DFT results

According to r²SCAN+rVV10, a (110)-oriented Al2SbBi surface [I-42d, No. 122] (13.3-Å-thick slab) has a calculated smallest direct gap of 1.296 eV.
At the HSE level, a (110)-oriented Cs5HF4 surface [I4/m, No. 87] (6.7-Å-thick slab) shows a surface energy of 0.2 J/m².
At the mTASK level, AsSeCl [P6_3mc, No. 186] shows a hole mass (harmonic mean over directions) of 0.970 m_e.
At the HSE level, a (100)-oriented Au4InSi surface [P-1, No. 2] (8.9-Å-thick slab) (remark: doubtful: the cells may differ in a second way, such as a distortion that only some of them made, so their differences needn't come from the stated change) shows a density of states within about 0.2 eV of the Fermi level of 0.299 states/eV per atom.